With r2SCAN, we obtain for orthorhombic TaTiWMo (Pmmn) an average DOS within approximately ±0.2 eV of the Fermi level of 0.962 states/eV per atom. With SevenNet-0+D3(BJ) (machine-learned potential), we obtain for trigonal Sn2S3Se (P3m1) ((0001) in-plane biaxial strain of +2%, no out-of-plane cell relaxation) an E(ε) − E(0) of 7.373 meV per atom and an average in-plane normal stress (+ tensile, − compressive) of 2.474 GPa. With PBE, we obtain for orthorhombic MgCd2STe2 (Imm2) ((100) in-plane biaxial strain of +3%, no out-of-plane cell relaxation) an avg. NN distance r_NN of 2.742 Å, a d_min(Mg–first shell) of 2.567 Å and a distance from Mg to its farthest first-shell neighbor of 2.863 Å. Calculations on AgInCl4 (C2/m) (-1.5% biaxial strain in the (100) plane) with PBE+D3(BJ) yield a minimum optical phonon frequency ω_min at the Γ point (imaginary modes negative) of 35.88 cm^-1, an average ε_∞ of 3.633 and an orientationally averaged refractive index in the long-wavelength limit of 1.906. Calculations on Cu3Au-type TaIr3 with revPBE yield an average DOS within approximately ±0.2 eV of the Fermi level of 0.360 states/eV per atom and an average v_F of 6.064 10⁵ m/s. With PBE+D3(BJ), we obtain for trigonal AgSbI4 (P3m1) (remark: doubtful) an average DOS within approximately ±0.2 eV of the Fermi level of 0.233 states/eV per atom. With LDA, we obtain for Ta4RuAl11 (C222) a calculated band gap of 0.0 eV. Calculations on Ca6AuSiN2 (Fm-3m) (on the lattice of Ca6SiGeN2) with PBEsol yield a VRH Poisson's ratio of 0.229, a longitudinal wave velocity of the polycrystalline aggregate of 5.534 km s⁻¹, a polycrystalline shear wave velocity of 3.280 km s⁻¹ and a Θ_D (elastic) of 389.4 K. With revPBE+D3(BJ), we obtain for trigonal Cd2BeSeTe2 (P3m1) a CBM effective mass of 0.11 m0. With GW (G0W0@PBEsol), we obtain for CuPt-ordered In2PAs (R3m) (+2% biaxial strain parallel to (0001)) (remark: doubtful: the gap is so narrow that the bands may be crossed or inverted) a calculated band gap of 0.1 eV. Calculations on orthorhombic PbHg2ZnTe4 (Amm2) with MACE-MPA-0 (machine-learned potential) yield a volume per atom of 38 Å³ per atom. With PBE0+D3(BJ)-ATM, we obtain for tetragonal BaSrCa2Ti4O12 (I4/mmm) (+2% biaxial strain parallel to (001)) a calculated direct band gap of 4.011 eV.